DFT results

crystal  space group  functional  remark  magnetic moment per atom [μ_B/atom]
monoclinic LaBi2O4Br  P2_1/c, #14  r2SCAN  -  0.00
monoclinic Co5Ge3  C2/c, #15  r2SCAN  -  0.00
BN  Fm-3m  r2SCAN  -  0.00
alpha-PbO2-type CaCl2  -  r2SCAN  -  0.00
tetragonal ordered Mg0.5Hg0.5SnAs2  I-4, #82  r²SCAN+rVV10  -  0.00
orthorhombic Sc2NiSi  Amm2, #38  r2SCAN  -  0.00
LaMoO4  C2/c  r²SCAN+U  -  0.00
Cr8O21  P-1  HSE06  -  0.00
rhombohedral Cr2S3  R-3, #148  r2SCAN  the magnetic order is undecided  0.00
MgSn2O5  C2/c  r2SCAN  -  0.00
hexagonal K3Ir2H9  P6_3/mmc, #194  r2SCAN  -  0.00
EuGe2-type CaSi2  -  r2SCAN  -  0.00
hexagonal HfZr5N6  P6_3/mcm, #193  r2SCAN  -  0.00
tetragonal CuMgInTe3  I-42d, #122  r²SCAN+rVV10  -  0.00
Pd4Au4Cd  I4/mmm  r2SCAN  -  0.00
monoclinic CaLaCrVO6  Pc, #7  r²SCAN+U  -  0.00
triclinic Ag2PbP2O7  P-1, #2  r2SCAN  -  0.00
MgAl2Se2S2  R-3m  r²SCAN+rVV10  -  0.00
orthorhombic LaPS3  Pna2_1, #33  r2SCAN  -  0.00
orthorhombic Ti2NbTl  Cmcm, #63  r2SCAN  -  0.00
Li3P11  Cm  r²SCAN+rVV10  -  0.00
rhombohedral ordered Cd0.5Zn0.5Te0.5S0.5  R3m, #160  r²SCAN+rVV10  -  0.00
hexagonal ScCuSn  P6_3mc, #186  r2SCAN  -  0.00
Ag2GaAlSe4  I-4  HSE06  -  0.00
CdIn2GeAs4  I-42m  r2SCAN  -  0.00
rhombohedral SnMo6Se8  R-3, #148  PBEsol  -  0.00
KNa(OH)2  P21/m  r2SCAN  -  0.00
AgFe2InTe4  I-42m  r²SCAN+rVV10  -  0.00
orthorhombic MnV2O5  Cmcm, #63  HSE06  -  0.00
HfTi3N  Pmn21  r2SCAN  -  0.00
tetragonal Zr2RhAu3  P4mm, #99  r2SCAN  -  0.00
triclinic V2Si2O7  P-1, #2  HSE06  -  0.00